HSE06 on r²SCAN geometries gives an In atom (bonded to 5 O; 3.41 Å from the defect) at interstitial H (charge +1; as a hydroxyl; nearest metals In at 2.6 Å, In at 2.6 Å, In at 2.6 Å, In at 2.7 Å and In at 2.8 Å) in a-In$_2$O$_3$ (remark: such values missed their lab check, which had only other elements; a learned potential made the glass) a ¹¹⁵In C_Q of 96 MHz.
LAK on r²SCAN geometries gives an In atom (bonded to 6 O; 3.82 Å from the defect) at an O vacancy with one H 2.8 Å away (charge -1; as H on metal; the missing O was bonded to 3 Ga; the metals nearest to the vacant site are Ga at 1.5 Å, Ga at 1.7 Å, Ga at 2.2 Å, Ga at 3.2 Å and Ga at 3.3 Å) in amorphous ternary oxide containing indium and gallium in a mole ratio of 1 to 5 (remark: such values missed their lab check, which had only other elements; a learned potential made the glass; metals trap two of the electrons, and in HSE06 such forms are almost never as stable as charge +1) a ¹¹⁵In C_Q of 112 MHz.
LAK on r²SCAN geometries predicts that an In atom (with a share of the trapped electrons; neighbours O at 2.11, 2.17, 2.22 and 2.31 Å; nearest metal In at 2.84 Å; 2.1 Å from the defect) at an O vacancy with one H 2.9 Å away (charge -1; as H on metal; the missing O was bonded to 2 Ga and 1 Zn; the metals nearest to the vacant site are In at 2.1 Å, In at 2.1 Å, Zn at 2.2 Å, Zn at 3.3 Å and Ga at 3.4 Å) in amorphous mixed oxide of indium, gallium and zinc in the atomic proportions 2:1:2 (remark: such values missed their lab check, which had only other elements; a learned potential made the glass; it may ionize in a larger cell; metals trap two of the electrons, and in HSE06 such forms are almost never as stable as charge +1; includes a lasting rearrangement of the glass; the sign means little, as η is near 1) has a ¹¹⁵In C_Q of 94 MHz and an asymmetry parameter of the nuclear quadrupole interaction of 0.66.
r²SCAN predicts that an In atom (bonded to 6 O; 3.04 Å from the defect) at interstitial H (charge +1; as a hydroxyl; nearest metals Ga at 2.4 Å, In at 2.6 Å, In at 2.7 Å, Zn at 2.8 Å and In at 3.0 Å) in amorphous In-Ga-Zn oxide (In:Ga:Zn = 3:1:1) (remark: such values missed their lab check, which had only other elements; a learned potential made the glass) has a ¹¹⁵In C_Q of 173 MHz and an asymmetry parameter of the nuclear quadrupole interaction of 0.49.
r²SCAN predicts that an In atom (bonded to 6 O at 2.11 to 2.25 Å) in amorphous mixed oxide of indium, gallium and zinc in the atomic proportions 3:2:1 (defect-free, quenched sample 3) (remark: such values missed their lab check, which had only other elements; a learned potential made the glass) has a ¹¹⁵In C_Q of 208 MHz and an asymmetry parameter of the nuclear quadrupole interaction of 0.83.
HSE06 on r²SCAN geometries predicts that an In atom (bonded to 5 O; 2.57 Å from the defect) at interstitial H (charge -1; as H on metal; nearest metals In at 1.8 Å, Zn at 1.9 Å, Ga at 2.3 Å, In at 2.6 Å and In at 3.5 Å) in amorphous In-Ga-Zn oxide (In:Ga:Zn = 2:3:1) (remark: such values missed their lab check, which had only other elements; a learned potential made the glass; usually not the lowest form at this charge; includes a lasting rearrangement of the glass) has a ¹¹⁵In C_Q of 180 MHz.
HSE06 on r²SCAN geometries predicts that an In atom (bonded to 6 O at 2.14 to 2.26 Å) in amorphous In-Zn oxide (In:Zn = 2:1) (defect-free, quenched sample 3) (remark: such values missed their lab check, which had only other elements; a learned potential made the glass) has a ¹¹⁵In C_Q of 159 MHz.
r²SCAN gives an In atom (bonded to 6 O and 1 H; to 7 O without the defect; 2.31 Å from the defect) at an O vacancy with one H 4.1 Å away (charge -1; as H on metal; the missing O was bonded to 1 In and 2 Ga; the metals nearest to the vacant site are In at 1.6 Å, In at 1.6 Å, In at 2.9 Å, In at 3.2 Å and Ga at 3.5 Å) in amorphous ternary oxide containing indium and gallium in a mole ratio of 2 to 1 (remark: such values missed their lab check, which had only other elements; a learned potential made the glass; metals trap two of the electrons, and in HSE06 such forms are almost never as stable as charge +1) a ¹¹⁵In C_Q of 195 MHz and an asymmetry parameter of the nuclear quadrupole interaction of 0.24.